ordered KI₀.₅Br₀.₅ (P4/mmm, tetragonal) by GW (G0W0@PBEsol) -> calculated direct band gap 5.398 eV
Bi₂FeAlO₆ (R3, rhombohedral) by MACE-MPA-0 (machine-learned potential) (remark: not the ground state) -> VRH shear modulus G 48.37 GPa, VRH-averaged elastic modulus E 125.7 GPa, elastic stiffness constant C11 220.7 GPa, elastic stiffness constant C12 106.5 GPa, elastic stiffness constant C13 38.22 GPa, elastic stiffness constant C33 164.8 GPa